HSE06 hybrid DFT predicts that ScOI (C2/m) has a calculated Eg of 3.09 eV.

HSE06 hybrid DFT gives CdSiO₃ (R3̄c) a magnetic moment of 0.00 μB/atom.